a-In–Ga–Zn–O with cation ratio In:Ga:Zn = 1:3:2, Ga atom (neighbours O at 1.83, 1.85, 1.97 and 2.23 Å; H at 1.56 Å; nearest metal Zn at 3.02 Å; 1.56 Å from the defect) at an O vacancy holding two H (charge 0; as two H on metals; the missing O was bonded to 2 Ga and 1 Zn; nearest metals Ga at 1.9 Å, Ga at 2.0 Å, Zn at 2.2 Å, Ga at 3.1 Å and Ga at 3.2 Å) / r2SCAN ΔSCF (remark: not checked against measurements; a learned potential made the glass) / EB(Ga 2p) − ⟨EB(Ga 2p, defect-free film)⟩ -0.38 eV
amorphous In-Ga-Zn oxide (In:Ga:Zn = 1:3:6), Ga atom (neighbours O at 1.79, 1.83, 1.84 and 1.91 Å; nearest metal Ga at 3.03 Å), defect-free, quenched sample 3 / LAK ΔSCF on r2SCAN geometries (remark: not checked against measurements; a learned potential made the glass) / EB(Ga 2p) − ⟨EB(Ga 2p, defect-free film)⟩ -0.15 eV
gallium zinc oxide (amorphous, 2 Ga per 1 Zn), Ga atom (neighbours O at 1.82, 1.87 and 1.89 Å; H at 1.57 Å; nearest metal Ga at 2.85 Å; 1.57 Å from the defect) at an O vacancy holding one H (charge +1; as H on metal; the missing O was bonded to 2 Ga and 1 Zn; nearest metals Ga at 1.8 Å, Zn at 2.0 Å, Ga at 2.5 Å, Zn at 3.1 Å and Ga at 3.3 Å) / r2SCAN ΔSCF (remark: not checked against measurements; a learned potential made the glass; without the cell's charged background, about 0.2 eV higher per unit of positive charge) / EB(Ga 2p) − ⟨EB(Ga 2p, defect-free film)⟩ -0.08 eV
amorphous InGaZnO4 with a low mass density of 5.24 g cm⁻³, Ga atom (with a share of the trapped electrons; neighbours O at 1.87, 1.89 and 1.92 Å; nearest metal Zn at 2.46 Å; 3.07 Å from the defect) at interstitial H (charge -1; as a hydroxyl; nearest metals Zn at 2.7 Å, In at 2.7 Å, Ga at 3.0 Å, Ga at 3.1 Å and In at 3.2 Å) / r2SCAN ΔSCF (remark: not checked against measurements; a learned potential made the glass; metals trap two of the electrons, and in HSE06 such forms are almost never as stable as charge +1; includes a lasting rearrangement of the glass; without the cell's charged background, about 0.2 eV higher per unit of positive charge) / EB(Ga 2p) − ⟨EB(Ga 2p, defect-free film)⟩ -0.25 eV
amorphous SiO2 film on a β-Ga2O3(001) substrate, Ga atom (bonded to 4 O at 1.82 to 1.86 Å; 4.6 Å into the β-Ga2O3 from the interface) in a stack / r2SCAN ΔSCF on HSE06 geometries (remark: atoms' shifts narrowly missed their lab check; one small model of the interface) / Ga 2p core-level shift (CLS) referenced to the mean binding energy within the β-phase Ga2O3 0.01 eV
beta-Ga2O3 (No. 12), point defect Cd_{Ga}, charge -1, on the Ga site with 6 O at 1.94 to 2.07 Å, atom: Ga with 6 O at 1.90 to 2.08 Å, 3.1 Å from the defect / r2SCAN ΔSCF (remark: such values missed their lab check, which had only other elements) / Ga 2p XPS chemical shift vs. the equivalent site in the defect-free crystal -0.51 eV / Ga 2p core-level binding energy shift relative to the average over Ga sites in the perfect crystal -0.56 eV / initial-state term of ΔEB(Ga 2p) (defective minus perfect crystal, same site) -0.51 eV / final-state term of the Ga 2p CLS (referenced to the equivalent site in the defect-free bulk) 0.00 eV
a-In–Ga–Zn–O with cation ratio In:Ga:Zn = 4:2:3, Ga atom (with a share of the trapped electrons; neighbours O at 1.87, 1.90 and 1.97 Å; nearest metal In at 2.65 Å; 1.51 Å from the defect) at an O vacancy (charge 0; the missing O was bonded to 1 In and 2 Ga; nearest metals Ga at 1.5 Å, In at 1.7 Å, Ga at 2.9 Å, In at 3.0 Å and Zn at 3.2 Å) / HSE06 ΔSCF on r2SCAN geometries (remark: not checked against measurements; a learned potential made the glass) / EB(Ga 2p) − ⟨EB(Ga 2p, defect-free film)⟩ -0.41 eV
a-In–Ga–Zn–O with cation ratio In:Ga:Zn = 2:2:1, Ga atom (with a share of the trapped electrons; neighbours O at 1.89, 1.90 and 1.90 Å; nearest metal In at 2.59 Å; 2.83 Å from the defect) at interstitial H (charge -1; as a hydroxyl; nearest metals Zn at 2.3 Å, Zn at 2.4 Å, Ga at 2.7 Å, Zn at 2.7 Å and Ga at 2.7 Å) / LAK ΔSCF on r2SCAN geometries (remark: not checked against measurements; a learned potential made the glass; the structure isn't a minimum in HSE06; metals trap two of the electrons, and in HSE06 such forms are almost never as stable as charge +1; without the cell's charged background, about 0.2 eV higher per unit of positive charge) / EB(Ga 2p) − ⟨EB(Ga 2p, defect-free film)⟩ -0.59 eV
amorphous In-Ga-Zn oxide (In:Ga:Zn = 2:3:1), Ga atom (with a share of the trapped electrons; neighbours O at 1.86, 1.90 and 1.96 Å; nearest metal In at 2.72 Å; 3.88 Å from the defect) at interstitial H (charge -1; as a hydroxyl; nearest metals Zn at 2.4 Å, In at 2.5 Å, In at 2.5 Å, In at 2.6 Å and In at 2.9 Å) / r2SCAN ΔSCF (remark: not checked against measurements; a learned potential made the glass; metals trap two of the electrons, and in HSE06 such forms are almost never as stable as charge +1; includes a lasting rearrangement of the glass; without the cell's charged background, about 0.2 eV higher per unit of positive charge) / EB(Ga 2p) − ⟨EB(Ga 2p, defect-free film)⟩ -0.84 eV
wurtzite GaN, point defect F_{N}, charge +2, atom: Ga with 3 N at 1.88 to 1.89 Å and 1 F at 2.20 Å, 2.2 Å from the defect / PBEsol ΔSCF on r2SCAN geometries (remark: such values missed their lab check, which had only other elements) / Ga 2p binding energy shift with respect to the pristine bulk 1.52 eV
amorphous Al2O3 film on a β-Ga2O3(-201) substrate, Ga atom (bonded to 4 O at 1.83 to 1.92 Å; 0.4 Å into the β-Ga2O3 from the interface) in a stack / PBEsol ΔSCF on HSE06 geometries (remark: atoms' shifts narrowly missed their lab check; one small model of the interface; the glass has partly ordered) / Ga 2p core-level shift (CLS) referenced to the mean binding energy within the β-phase Ga2O3 0.22 eV / initial-state part of the Ga 2p shift (relative to the mean line inside the β-Ga2O3) 0.25 eV / final-state (screening) part of the Ga 2p shift (relative to the mean line inside the β-Ga2O3) -0.03 eV
a-In–Ga–Zn–O with cation ratio In:Ga:Zn = 1:2:1, Ga atom (neighbours O at 1.85, 1.88, 1.89 and 1.92 Å; nearest metal Zn at 2.77 Å; 2.91 Å from the defect) at an O vacancy (charge +2; the missing O was bonded to 1 In and 2 Ga; nearest metals In at 1.8 Å, Ga at 2.1 Å, Ga at 2.9 Å, Zn at 3.2 Å and Ga at 3.3 Å) / HSE06 ΔSCF on r2SCAN geometries (remark: not checked against measurements; a learned potential made the glass; without the cell's charged background, about 0.2 eV higher per unit of positive charge) / EB(Ga 2p) − ⟨EB(Ga 2p, defect-free film)⟩ 0.19 eV
CuAu-type In0.5Ga0.5As, point defect As_{Ga}, In and Ga in alternate (001) planes (the real alloy is mostly random), charge +2, atom: Ga with 4 As at 2.46 to 2.56 Å, 4.2 Å from the defect / r2SCAN ΔSCF (remark: such values missed their lab check, which had only other elements; one k-point can split like atoms by about 0.3 eV) / Ga 2p binding energy shift with respect to the pristine bulk 0.47 eV / initial-state term of ΔEB(Ga 2p) (defective minus perfect crystal) 0.49 eV / screening contribution to the Ga 2p binding-energy shift with respect to the pristine crystal -0.02 eV